According to DFT (r2SCAN), Ti2ZrN4 in No. 63 has an imaginary part of the interband dielectric function at 0.5 eV of 1.0, an imaginary part of the interband dielectric function at 0.75 eV of 4.0, an imaginary part of the interband dielectric function at 1 eV of 8.9, an imaginary part of the interband dielectric function at 1.25 eV of 7.0, an imaginary part of the interband dielectric function at 1.5 eV of 6.0 and an imaginary part of the interband dielectric function at 2 eV of 4.0. According to r2SCAN+rVV10, Bi2In2Sr in No. 63 has a centroid of the occupied Bi 6p PDOS (EF = 0) of -2.07 eV. According to r2SCAN+U, NpMg2CaO6 in No. 146 has a mean atoms-in-molecules (AIM) charge on Ca of 1.60 e, a mean atoms-in-molecules (AIM) charge on Mg of 1.76 e, a mean atoms-in-molecules (AIM) charge on Np of 2.80 e and a mean atoms-in-molecules (AIM) charge on O of -1.32 e. At the r2SCAN+U level, Pu2InCsCl8 in No. 10 shows a calculated band-gap energy of 2.0 eV. At the DFT (r2SCAN) level, YMgFe4 in F-43m shows a volume of 16 A^3/atom. According to DFT (r2SCAN), YRh4Ga3 in R-3m has a ρλ figure of merit along the worst transport axis of 44.8 ×10⁻¹⁶ Ω m². According to DFT (r2SCAN), SrNiZrS3 in Cmcm has an imaginary part of the interband dielectric function at 0.5 eV of 4.8, an imaginary part of the interband dielectric function at 0.75 eV of 4.6, an imaginary part of the interband dielectric function at 1 eV of 4.9, an imaginary part of the interband dielectric function at 1.25 eV of 4.7, an imaginary part of the interband dielectric function at 1.5 eV of 9.0 and an imaginary part of the interband dielectric function at 2 eV of 12. At the DFT (r2SCAN) level, Hg2TcZr3 in No. 123 shows a closest Zr–Tc contact distance of 2.83 Å and a closest Zr–Hg contact distance of 3.06 Å.